Simulation summary

compound  symmetry  system  functional  remark  density of states N(E) averaged over approximately E_F ± 0.2 eV [states/eV per atom]
TiH2  -  (101) film, about 8 Å thick, with O for the outermost H  revPBE  doubtful  0.329
CdGeI₆  P312  -  r²SCAN+D3(BJ)  doubtful  0.238